First-principles data

| Compound | Space group | Case | Method | Remark | Result |
|---|---|---|---|---|---|
| tetragonal ordered Mg0.5Cd0.5Se | P-4m2, no. 115 | Bi(Se), 1/16 substitution | DFT (r2SCAN) | - | substitution energy 3.39 eV |
| monoclinic Ir3Ni5Si8 | Cm, no. 8 | neutral V(Si) (site 5 of 6), 32-atom supercell | DFT (LDA) | - | DOS within ~0.4 eV of EF 0.301 states/eV per atom |
| tetragonal Co5Pd3 | I4/mmm, no. 139 | - | rev-vdW-DF2 | - | DOS within ~0.4 eV of EF 1.148 states/eV per atom; spin polarization P close to the Fermi level -69.92 %; maximum atom-resolved spin moment 1.800 μ_B |
| VPt3S2Se6 | - | Rh(Pt) (site 3 of 3) in a sheet, 16.7% Rh doping | hybrid DFT (HSE06) | - | calculated largest gap near EF 0.829 eV; calculated HOMO-LUMO energy gap ΔEHL 0.829 eV; net spin magnetic moment per cell 1 μ_B; maximum atom-resolved spin moment 1.220 μ_B |
| monoclinic In4Al3GaN2As6 | Cm, no. 8 | - | DFT (r2SCAN) | - | cell volume per atom 21.7 Å^3/atom |
| monoclinic Sr2CuP2O8(001) surface | C2/m, no. 12 | 12.6 Å thick film | r2SCAN+D3(BJ)-ATM | not the ground state | maximum atom-resolved spin moment 0.697 μ_B |
| VCr2 | I4/mmm | (001) surface, 17.2 Å film | DFT (LDA) | - | electron work function 4.00 eV |
| Co4Pd8Ni3Pt | R3m | - | PET-OMat-S (machine-learned potential) | - | cell volume per atom 13.6 Å^3/atom |
| monoclinic Pt2Ni3CuAl6 | Cm, no. 8 | Au(Pt) (next to 8 Al, 1 Cu, 4 Ni and 1 Pt), 1/6 substitution | hybrid DFT (HSE06) | doubtful: it includes the strain energy of another functional's geometry | substitution energy 1.86 eV |
| monoclinic Mg3InAlN4 | Cc, no. 9 | - | DFT (PBEsol) | - | calculated largest gap near EF 1.174 eV; calculated HOMO-LUMO energy gap ΔEHL 1.174 eV |
| Y6Al2C | - | (111) slab, thickness ≈ 11 Å, indices referred to the ordered cell | optPBE-vdW | - | electron work function 3.72 eV |
| tetragonal La12InSn3 | P4/mmm, no. 123 | neutral O(i), 32-site supercell, all Δμ = 0 relative to the elemental phases | DFT (r2SCAN) | - | defect formation energy -4.20 eV |
| Ba2Zn3Ga4Sn | P-4m2 | neutral Ba interstitial, 30-atom cell, from the pure elements | DFT (r2SCAN) | - | defect formation energy 2.62 eV |
| rhombohedral Ti3VWC5 | R3m, no. 160 | B(C) (site 4 of 5), 1/20 substitution | DFT (r2SCAN) | - | DOS within ~0.4 eV of EF 0.329 states/eV per atom |
| orthorhombic ordered BaSn0.5Ge0.5(010) surface | Amm2, no. 38 | 10.3 Å thick film | DFT (r2SCAN) | - | electron work function 2.78 eV |
| epsilon-Fe5Al8 | - | Au(Fe) (12-fold site), 1/10 substitution | DFT (r2SCAN) | - | substitution energy 0.81 eV |